Within GGA-PBEsol, tetragonal SrCuSF [P4/nmm, #129] is found to have a heat of formation of -2.13 eV per atom.

In3GaAl4Sb8 [Pm] was studied in LDA (remark: doubtful: it includes the strain energy of another functional's geometry), where its heat of formation equals -0.11 eV per atom.